Computed values

Task: estimate the r²SCAN+rVV10 result for BaAs2P (space group C2/m).
Answer: maximum phonon wavenumber 435 cm⁻¹, average phonon frequency 167 cm⁻¹, TD derived from the average phonon frequency 321 K, maximum phonon gap width Δω_max 62 cm⁻¹, zero-point vibrational energy 31.1 meV per atom and cv at 298 K 0.292 J g⁻¹ K⁻¹

Task: estimate the r2SCAN meta-GGA result for monoclinic LuNbO4 (space group #13) (calculated at 300 K).
Answer: cubic anharmonicity of the forces at classical thermal amplitudes as a percentage of the harmonic term 14, percentage of the inverse lifetime of heat-carrying phonons due to four-phonon collisions 5 and wave-like tunneling share of κL in percent 7

Task: estimate the r²SCAN+rVV10 result for orthorhombic AsO2 (space group #62).
Answer: rms displacement of As along the a axis at 298 K 0.096 Å, As rms displacement from equilibrium along b, ⟨u_b²⟩^(1/2), at 298 K 0.090 Å, As c-axis RMS displacement at 298 K 0.097 Å, rms displacement of O along the a axis at 298 K 0.117 Å, O rms displacement from equilibrium along b, ⟨u_b²⟩^(1/2), at 298 K 0.116 Å and O c-axis RMS displacement at 298 K 0.115 Å

Q: What does r2SCAN meta-GGA give for Sc3S2 (space group R-3m)?
A: The maximum phonon wavenumber is 339 cm⁻¹, the average phonon frequency is 223 cm⁻¹, the TD derived from the average phonon frequency is 427 K, the maximum phonon gap width Δω_max is 65 cm⁻¹, the zero-point vibrational energy is 41.4 meV per atom and the cv at 298 K is 0.564 J g⁻¹ K⁻¹.

Task: estimate the HSE06 + spin-orbit coupling result for electron transport in orthorhombic Ag2GeTe2Se (space group #36).
Answer: thermoelectric power at 900 K and a carrier density of 1e+18 cm⁻³ -242 μV K⁻¹, thermoelectric power at 900 K and a carrier density of 1e+19 cm⁻³ -246 μV K⁻¹, thermoelectric power at 900 K and a carrier density of 1e+20 cm⁻³ -156 μV K⁻¹ and thermoelectric power at 900 K and a carrier density of 1e+21 cm⁻³ -83 μV K⁻¹

Task: estimate the r2SCAN meta-GGA result for PtGaTaO6 (space group P42nm) (remark: signs depend on the cell's orientation).
Answer: electronic contribution to the Pockels coefficient r33 0.03 pm/V, electronic contribution to the Pockels coefficient r13 0.84 pm/V and electronic contribution to the Pockels coefficient r51 0.72 pm/V

Task: estimate the r²SCAN + spin-orbit coupling result for electron transport in orthorhombic AgNO2 (space group #44) (remark: The undoped crystal's own electrons and holes change the coefficient by 10 μV/K or more up to 10¹⁸ per cm³ at 900 K, and the second set's often at heavier doping and lower temperature too. Those values hang on the gap, and on giving electrons and holes the same relaxation time. r2SCAN usually makes a gap too narrow. HSE06 gives these bands a gap of 2.65 eV).
Answer: thermoelectric power at 900 K and a carrier density of 1e+18 cm⁻³ -734 μV K⁻¹, thermoelectric power at 900 K and a carrier density of 1e+19 cm⁻³ -587 μV K⁻¹, thermoelectric power at 900 K and a carrier density of 1e+20 cm⁻³ -390 μV K⁻¹ and thermoelectric power at 900 K and a carrier density of 1e+21 cm⁻³ -195 μV K⁻¹

Task: estimate the r2SCAN meta-GGA result for SnNb2O6 (space group R3m).
Answer: elastic stiffness constant C11 173 GPa, elastic stiffness constant C12 75.0 GPa, elastic stiffness constant C13 -1.4 GPa, elastic stiffness constant C33 125 GPa, elastic stiffness constant C44 31.7 GPa and elastic stiffness constant C14 -0.3 GPa

Task: estimate the r²SCAN+rVV10 result for monoclinic HgCd2S3 (space group #9) (remark: without LO-TO splitting).
Answer: highest-frequency Γ mode without LO–TO splitting 299 cm⁻¹

Task: estimate the r²SCAN and r²SCAN+rVV10 result for orthorhombic Ba2MgSb2 (space group #72).
Answer: ε(0) 17.6

Q: What does r²SCAN+U and HSE06 give for tetragonal InGeWO6 (space group #102)?
A: The ε(0) is 22.1.

Q: What does r²SCAN+rVV10 give for rhombohedral CoPt3O8 (space group #166) (calculated at 600 K)?
A: The phonon thermal conductivity is 37 W/(m·K), the monoisotopic lattice thermal conductivity is 38 W/(m·K), the phonon thermal conductivity κph in grains of size 100 nm is 20 W/(m·K), the phonon thermal diffusivity Dph is 11 mm²/s, the heat capacity at constant volume (Cv) is 3.30 MJ/(m³ K) and the Cv-weighted anharmonic phonon linewidth as % of frequency is 0.64.

Task: estimate the HSE06 + spin-orbit coupling result for positive charge carriers (holes) in tetragonal AgCd2InS4 (space group #121).
Answer: (PF/τ)_max (300 K) 14 ×10¹⁰ W/(m K² s), (PF/τ)_max (600 K) 40 ×10¹⁰ W/(m K² s) and (PF/τ)_max (900 K) 61 ×10¹⁰ W/(m K² s)

Task: estimate the r2SCAN meta-GGA result for hexagonal Ba3Ta6Si4O26 (space group #189).
Answer: highest thickness-shear piezoelectric coupling K² 2.0 %, maximum clamped-film piezoelectric constant e31,f 0.76 C m⁻² and maximum thin-film energy harvesting figure of merit 3.2 GPa

Q: What does r2SCAN meta-GGA give for cubic FeSe2 (calculated at 600 K)?
A: The phonon frequency below which 50% of the heat is carried for a grain size of 100 nm is 126 cm⁻¹ and the phonon frequency below which 90% of the heat is carried for a grain size of 100 nm is 210 cm⁻¹.

Task: estimate the r2SCAN meta-GGA result for orthorhombic Sn2O(CN2) (space group #56).
Answer: √⟨u²⟩ per Cartesian component for Sn at 0 K 0.042 Å, √⟨u²⟩ per Cartesian component for C at 0 K 0.061 Å, √⟨u²⟩ per Cartesian component for O at 0 K 0.061 Å and √⟨u²⟩ per Cartesian component for N at 0 K 0.070 Å

Q: What does r²SCAN+rVV10 and r²SCAN give for monoclinic Ag2HgSiSe3S (space group #8) (remark: signs depend on the cell's orientation)?
A: The piezoelectric stress coefficient e31 is 0.08 C m⁻², the piezoelectric stress coefficient e32 is 0.19 C m⁻², the piezoelectric stress coefficient e33 is -0.05 C m⁻² and the piezoelectric stress coefficient e35 is 0.02 C m⁻².

Q: What does HSE06 + spin-orbit coupling give for rhombohedral Sr3GeN3 (space group #148)?
A: The ni at 600 K is 5.7e+16 cm^-3 and the ni at 900 K is 1.4e+18 cm^-3.

Q: What does r2SCAN meta-GGA give for cubic Rb2SiF6 (space group #225)?
A: The cv at 298 K is 0.572 J g⁻¹ K⁻¹.

Task: estimate the r²SCAN+rVV10 result for GeS (space group P63mc) (at 300 K).
Answer: κL along a in a single 100 nm grain 4.7 W/(m·K), κL along b in a single 100 nm grain 4.7 W/(m·K) and c-axis lattice thermal conductivity of a single 100 nm grain 1.3 W/(m·K)

Q: What does r²SCAN+U give for orthorhombic Na2MnCl4 (space group #55)?
A: The √⟨u²⟩ per Cartesian component for Na at 0 K is 0.078 Å, the √⟨u²⟩ per Cartesian component for Mn at 0 K is 0.053 Å and the √⟨u²⟩ per Cartesian component for Cl at 0 K is 0.061 Å.

Q: What does r²SCAN + spin-orbit coupling give for holes in Ba5BiSbO2 (space group P4/mmm) (remark: The undoped crystal's own electrons and holes change the coefficient by 10 μV/K or more up to 10¹⁸ per cm³ at 600 K and up to 10¹⁹ at 900 K, and the second set's often at heavier doping and lower temperature too. Those values, of which some even have their sign reversed, hang on the gap, and on giving electrons and holes the same relaxation time. r2SCAN usually makes a gap too narrow. HSE06 gives these bands a gap of 0.52 eV)?
A: The (PF/τ)_max (300 K) is 3.2 ×10¹⁰ W/(m K² s), the (PF/τ)_max (600 K) is 11 ×10¹⁰ W/(m K² s) and the (PF/τ)_max (900 K) is 18 ×10¹⁰ W/(m K² s).

Q: What does r2SCAN meta-GGA give for monoclinic Cu2ZnIn2S5 (space group #8)?
A: The energy above the convex hull is 12 meV per atom, the energy of cohesion is 3.58 eV atom⁻¹ and the crystal density is 4.63 g cm⁻³.

Q: What does r²SCAN+U give for cubic Co2SiO4 (space group #227)?
A: The vibrational free energy at 50 K is 79 meV per atom, the vibrational free energy at 100 K is 78 meV per atom, the vibrational free energy at 200 K is 72 meV per atom, the vibrational free energy at 298 K is 59 meV per atom, the vibrational free energy at 600 K is -14 meV per atom and the vibrational free energy at 1000 K is -164 meV per atom.

Task: estimate the r2SCAN meta-GGA result for monoclinic Er4Ni2InGe4 (space group #12).
Answer: Drude plasma frequency 2.6 eV, root mean square electron velocity on the Fermi surface 0.42 ×10⁶ m/s, electronic density of states N(EF) for both spin directions 0.28 per eV per atom, λ 0.27, transport electron-phonon coupling constant 0.27 and phonon energy at 50% of the integrated transport EPC strength λtr 13 meV

Task: estimate the r2SCAN meta-GGA result for monoclinic YZrO3 (space group #5).
Answer: elastic stiffness constant C44 74.4 GPa, elastic stiffness constant C55 85.2 GPa, elastic stiffness constant C66 83.2 GPa, elastic stiffness constant C15 2.0 GPa, elastic stiffness constant C25 1.8 GPa and elastic stiffness constant C35 0.4 GPa

Task: estimate the r²SCAN+U result for CdMn2O4 (space group I41/amd) (at 600 K).
Answer: median heat-carrier MFP 11 nm, median phonon group velocity (heat-carrying modes) 2.8 km s⁻¹ and thermal-conductivity-weighted median phonon lifetime 4.7 ps

Q: What does r²SCAN+rVV10 give for hexagonal Ba2Mn2Bi2O (space group #194) (calculated at 300 K)?
A: The lattice contribution to the thermal conductivity parallel to a is 3.7 W/(m·K), the κL,b is 3.7 W/(m·K) and the κ_lat (c axis) is 3.0 W/(m·K).

Q: What does r²SCAN + spin-orbit coupling give for electrons in HgZnTe2 (space group Pmn21) (remark: The undoped crystal's own electrons and holes change the coefficient by 10 μV/K or more up to 10¹⁸ per cm³ at 900 K, and the second set's often at heavier doping and lower temperature too. Those values hang on the gap, and on giving electrons and holes the same relaxation time. r2SCAN usually makes a gap too narrow. HSE06 gives these bands a gap of 0.72 eV)?
A: The (PF/τ)_max (300 K) is 0.80 ×10¹⁰ W/(m K² s), the (PF/τ)_max (600 K) is 2.3 ×10¹⁰ W/(m K² s) and the (PF/τ)_max (900 K) is 6.3 ×10¹⁰ W/(m K² s).

Task: estimate the r²SCAN + spin-orbit coupling result for holes in ZnPt3O6 (space group Cmmm) (remark: The undoped crystal's own electrons and holes change the coefficient by 10 μV/K or more up to 10¹⁹ per cm³ at 600 K and up to 10²⁰ at 900 K, and the second set's often at heavier doping and lower temperature too. Those values hang on the gap, and on giving electrons and holes the same relaxation time. r2SCAN usually makes a gap too narrow. HSE06 gives these bands a gap of 1.12 eV).
Answer: thermoelectric power at 600 K and a carrier density of 1e+18 cm⁻³ 336 μV K⁻¹, thermoelectric power at 600 K and a carrier density of 1e+19 cm⁻³ 425 μV K⁻¹, thermoelectric power at 600 K and a carrier density of 1e+20 cm⁻³ 315 μV K⁻¹ and thermoelectric power at 600 K and a carrier density of 1e+21 cm⁻³ 104 μV K⁻¹

Task: estimate the r2SCAN meta-GGA result for orthorhombic CaLaGaO4 (space group #62) (calculated at 600 K).
Answer: cubic anharmonicity of the forces at classical thermal amplitudes as a percentage of the harmonic term 25, percentage of the inverse lifetime of heat-carrying phonons due to four-phonon collisions 6 and wave-like tunneling share of κL in percent 13

Task: estimate the r2SCAN meta-GGA result for monoclinic SrMo2O4(AsO4)2 (space group #14).
Answer: √⟨u²⟩ per Cartesian component for Sr at 298 K 0.130 Å, √⟨u²⟩ per Cartesian component for Mo at 298 K 0.082 Å, √⟨u²⟩ per Cartesian component for As at 298 K 0.080 Å and √⟨u²⟩ per Cartesian component for O at 298 K 0.107 Å